antipolar o-HfO2 (Pbca) containing 3.12% Gd and 3.12% Sc on a cation basis plus compensating V_O on 1.56% of the O sublattice, no applied stress, one SQS realization with cell contents Hf30GdScO63
functional: DFT (PBEsol)
remark: not checked against measurements
energy relative to the polar o-phase (Pca2_1): -11.7 meV per formula unit

Al-doped m-ZrO2 (P21/c), 18.8 cat% Al, with 4.69% compensating O vacancies, no applied stress, one SQS realization with cell contents Zr26Al6O61
functional: DFT-LDA
remark: not checked against measurements; the polar phase is strongly distorted
energy relative to the polar o-phase (Pca2_1): -63.8 meV per formula unit

non-polar orthorhombic (Pbcn) HfO2 with Be on 6.25% of the cation sites and compensating vacancies on 3.12% of the O sites, stress-free, one quasi-random Hf30Be2O62 cell
functional: r2SCAN meta-GGA
remark: not checked against measurements
energy relative to the polar o-phase (Pca2_1): 27.7 meV per formula unit

tetragonal (P42/nmc) phase of ZrO2 doped with Bi on 18.8% of cation sites, with 4.69% of the O sites vacant for charge compensation, no applied stress, one SQS realization with cell contents Zr26Bi6O61
functional: r2SCAN+rVV10
remark: this method missed its lab check; a more distorted form of the stress-free polar phase is lower
energy relative to the polar o-phase (Pca2_1): -22.4 meV per formula unit

antipolar o-ZrO2 (Pbca) containing 6.25% La and 6.25% Gd on a cation basis plus compensating V_O on 3.12% of the O sublattice, no applied stress, one SQS realization with cell contents Zr28La2Gd2O62
functional: r2SCAN meta-GGA
remark: not checked against measurements; the polar phase is strongly distorted
energy relative to the polar o-phase (Pca2_1): 1.9 meV per formula unit

tetragonal (P42/nmc) phase of ZrO2 doped with La on 6.25% of cation sites, with 1.56% of the O sites vacant for charge compensation, no applied stress, one SQS realization with cell contents Zr30La2O63
functional: r2SCAN+rVV10
remark: this method missed its lab check
energy relative to the polar o-phase (Pca2_1): 0.3 meV per formula unit

monoclinic (P21/c) Hf0.5Zr0.5O2 with Mg on 3.12% of the cation sites and compensating vacancies on 1.56% of the O sites, stress-free, one quasi-random Zr16Hf15MgO63 cell
functional: DFT (PBEsol)
remark: not checked against measurements
energy relative to the polar o-phase (Pca2_1): -54.6 meV per formula unit

antipolar o-Hf0.5Zr0.5O2 (Pbca) containing 6.25% Y and 6.25% Ga on a cation basis plus compensating V_O on 3.12% of the O sublattice, no applied stress, one SQS realization with cell contents Hf14Zr14Y2Ga2O62
functional: HSE06 on r2SCAN+rVV10 geometries
remark: not checked against measurements
energy relative to the polar o-phase (Pca2_1): 8.3 meV per formula unit

antipolar Pbca phase of ZrO2 with 6.25% Ce substitution on the cation sublattice, no applied stress, one SQS realization with cell contents Zr30Ce2O64
functional: HSE06 on r2SCAN+rVV10 geometries
remark: not checked against measurements
energy relative to the polar o-phase (Pca2_1): -3.3 meV per formula unit

monoclinic P21/c HfO2 doped with 3.12% Ce on the cation sites, no applied stress, one SQS realization with cell contents Hf31CeO64
functional: r2SCAN meta-GGA
remark: not checked against measurements
energy relative to the polar o-phase (Pca2_1): -53.9 meV per formula unit

Pbcn-HfO2 containing 3.12 at.% Y (cation basis) and 1.56 at.% F (anion basis), no applied stress, one SQS realization with cell contents Hf31YO63F
functional: r2SCAN meta-GGA
remark: not checked against measurements
energy relative to the polar o-phase (Pca2_1): 28.0 meV per formula unit

centrosymmetric orthorhombic (Pbcn) HfO2 with Bi dopants on 12.5% of the metal sites and dopant-compensating vacancies on 3.12% of the O sites, no applied stress, one SQS realization with cell contents Hf28Bi4O62
functional: DFT-LDA
remark: not checked against measurements
energy relative to the polar o-phase (Pca2_1): 78.4 meV per formula unit

antipolar Pbca Hf0.5Zr0.5O2 co-doped with 12.5% Nb on the cation sublattice and 6.25% N on the anion sublattice, no applied stress, one SQS realization with cell contents Hf14Zr14Nb4O60N4
functional: DFT (PBEsol)
remark: not checked against measurements
energy relative to the polar o-phase (Pca2_1): -5.0 meV per formula unit

non-polar orthorhombic HfO2 (space group Pbcn) doped with 9.38 cat.% Ti, no applied stress, one SQS realization with cell contents Hf29Ti3O64
functional: r2SCAN+rVV10
remark: not checked against measurements
energy relative to the polar o-phase (Pca2_1): 34.0 meV per formula unit

antipolar Pbca HfO2 co-doped with 3.12% Ta on the cation sublattice and 1.56% N on the anion sublattice, no applied stress, one SQS realization with cell contents Hf31TaO63N
functional: HSE06 on r2SCAN+rVV10 geometries
remark: not checked against measurements
energy relative to the polar o-phase (Pca2_1): -12.4 meV per formula unit

antipolar orthorhombic (Pbca) Hf0.25Zr0.75O2 with uncompensated vacancies on 1.56% of the O sites, stress-free, one quasi-random Zr24Hf8O63 cell
functional: DFT (PBEsol)
remark: not checked against measurements
energy relative to the polar o-phase (Pca2_1): -13.8 meV per formula unit

antipolar Pbca phase of Hf0.5Zr0.5O2 with 3.12% Ti substitution on the cation sublattice, no applied stress, one SQS realization with cell contents Zr16Hf15TiO64
functional: HSE06 on r2SCAN+rVV10 geometries
remark: not checked against measurements
energy relative to the polar o-phase (Pca2_1): -8.6 meV per formula unit

antipolar o-ZrO2 (Pbca) containing 12.5% Al and 6.25% Ti on a cation basis plus compensating V_O on 3.12% of the O sublattice, no applied stress, one SQS realization with cell contents Zr26Al4Ti2O62
functional: r2SCAN+rVV10
remark: not checked against measurements
energy relative to the polar o-phase (Pca2_1): 16.7 meV per formula unit

t-Hf0.5Zr0.5O2 (space group P42/nmc) co-doped with 3.12% La and 3.12% Ga on cation sites plus 1.56% compensating V_O per O site, no applied stress, one SQS realization with cell contents Hf15Zr15LaGaO63
functional: HSE06 on r2SCAN+rVV10 geometries
remark: the same calculation in r2SCAN+rVV10 missed its lab check
energy relative to the polar o-phase (Pca2_1): 6.3 meV per formula unit

tetragonal (P42/nmc) phase of ZrO2 doped with Er on 6.25% of cation sites, with 1.56% of the O sites vacant for charge compensation, no applied stress, one SQS realization with cell contents Zr30Er2O63
functional: DFT (PBEsol)
remark: the same calculation in r2SCAN+rVV10 missed its lab check
energy relative to the polar o-phase (Pca2_1): -1.6 meV per formula unit

antipolar orthorhombic (Pbca) ZrO2 with La on 6.25% of the cation sites and compensating vacancies on 1.56% of the O sites, with the dopants filling adjacent cation planes in turn, normal to the polar phase's b axis, unstrained Zr30La2O63 supercell
functional: r2SCAN+rVV10
remark: not checked against measurements
energy relative to the polar o-phase (Pca2_1): -11.6 meV per formula unit

antipolar orthorhombic (Pbca) ZrO2 with Sc on 12.5% of the cation sites and compensating vacancies on 3.12% of the O sites, stress-free, one quasi-random Zr28Sc4O62 cell
functional: HSE06 on r2SCAN+rVV10 geometries
remark: not checked against measurements; the polar phase is strongly distorted
energy relative to the polar o-phase (Pca2_1): 3.4 meV per formula unit

P21/c-phase ZrO2 with 3.12% of cation sites Al, 3.12% of cation sites Y and 1.56% of O sites vacant to compensate charge, no applied stress, one SQS realization with cell contents Zr30AlYO63
functional: DFT-LDA
remark: not checked against measurements
energy relative to the polar o-phase (Pca2_1): -38.4 meV per formula unit

yttrium-doped HfO2, antipolar orthorhombic phase (Pbca), 18.8% of cation sites doped, 4.69% of oxygen sites vacant as compensation, no applied stress, one SQS realization with cell contents Hf26Y6O61
functional: HSE06 on r2SCAN+rVV10 geometries
remark: not checked against measurements; the polar phase is strongly distorted; a more distorted form of the stress-free antipolar phase is lower
energy relative to the polar o-phase (Pca2_1): 4.7 meV per formula unit